model 2 of the amorphous HfO$_2$/amorphous SiO$_2$ heterostructure, O atom (bonded to 1 Si at 1.65 Å and 2 Hf at 2.01 to 2.28 Å; 0.5 Å into the amorphous HfO2 from the interface) in a stack / r2SCAN ΔSCF on HSE06 geometries (remark: atoms' shifts narrowly missed their lab check; one small model of the interface) / O 1s chemical shift from the average binding energy in the bulk-like region of the amorphous HfO$_2$: 1.27 eV
hydroxylated (001) face of anatase-phase TiO$_2$ bearing 4.7 terminal OH groups per square nanometer, O atom (in C9H21O3Ti; bonded to C and Ti; accepting an H bond from O; one of 3 alike) of the adsorbed product of the step O-H* + Ti(OiPr)4 → O-Ti(OiPr)3* + iPrOH, θ = 0.78 nm⁻² / r2SCAN ΔSCF on r2SCAN+rVV10 geometries (remark: not checked against measurements; the real surface's full reconstruction is left out; the product may have lower forms) / core-level O 1s binding-energy shift (relative to O bonded to C and Ti in gaseous Ti(OiPr)4): -0.31 eV / initial-state part of the O 1s shift (relative to O bonded to C and Ti in gaseous Ti(OiPr)4): 0.72 eV / final-state (screening) part of the O 1s shift (relative to O bonded to C and Ti in gaseous Ti(OiPr)4): -1.03 eV